DFT results

According to r2SCAN, monoclinic Ba2Pd2Zn3 (C2/m, No. 12) has an absorption of a small sphere in water (400 to 700 nm) of 24 μm²/μm³ and an absorption of a small sphere in water (700 to 1350 nm) of 6.2 μm²/μm³.
According to r2SCAN, Ti10GeSb6 (P-31m) has an absorption of a small sphere in water (400 to 700 nm) of 17 μm²/μm³ and an absorption of a small sphere in water (700 to 1350 nm) of 5.5 μm²/μm³.
At the r2SCAN level, YMg5Ni (Cmcm) shows an absorption of a small sphere in water (400 to 700 nm) of 15 μm²/μm³ and an absorption of a small sphere in water (700 to 1350 nm) of 3.5 μm²/μm³.
At the r2SCAN level, hexagonal Mg2Ir12Si7 (P-6, No. 174) shows an absorption of a small sphere in water (400 to 700 nm) of 12 μm²/μm³ and an absorption of a small sphere in water (700 to 1350 nm) of 3.8 μm²/μm³.
At the r2SCAN level, monoclinic Ca2Rh2Sn3 (C2/m, No. 12) shows an absorption of a small sphere in water (400 to 700 nm) of 17 μm²/μm³ and an absorption of a small sphere in water (700 to 1350 nm) of 7.7 μm²/μm³.
According to r2SCAN, rhombohedral Sc4NiPd2Zn (R-3m, No. 166) has an absorption of a small sphere in water (400 to 700 nm) of 26 μm²/μm³ and an absorption of a small sphere in water (700 to 1350 nm) of 8.7 μm²/μm³.
According to r2SCAN, tetragonal LaPt3B (P4mm, No. 99) has an absorption of a small sphere in water (400 to 700 nm) of 12 μm²/μm³ and an absorption of a small sphere in water (700 to 1350 nm) of 2.9 μm²/μm³.
At the r2SCAN level, orthorhombic SnP2 (Cmmm, No. 65) shows an absorption of a small sphere in water (400 to 700 nm) of 17 μm²/μm³ and an absorption of a small sphere in water (700 to 1350 nm) of 9.1 μm²/μm³.
At the r2SCAN level, tetragonal Ti4Nb4Zn (I4/mmm, No. 139) shows an absorption of a small sphere in water (400 to 700 nm) of 13 μm²/μm³ and an absorption of a small sphere in water (700 to 1350 nm) of 3.6 μm²/μm³.
At the r2SCAN level, orthorhombic TiMo5 (Cmmm, No. 65) shows an absorption of a small sphere in water (400 to 700 nm) of 10 μm²/μm³ and an absorption of a small sphere in water (700 to 1350 nm) of 3.7 μm²/μm³.
According to r2SCAN, cubic VAl12 (Im-3, No. 204) has an absorption of a small sphere in water (400 to 700 nm) of 6.7 μm²/μm³ and an absorption of a small sphere in water (700 to 1350 nm) of 2.1 μm²/μm³.
According to r2SCAN, tetragonal SrZn2Al2 (I4/mmm, No. 139) has an absorption of a small sphere in water (400 to 700 nm) of 15 μm²/μm³ and an absorption of a small sphere in water (700 to 1350 nm) of 7.4 μm²/μm³.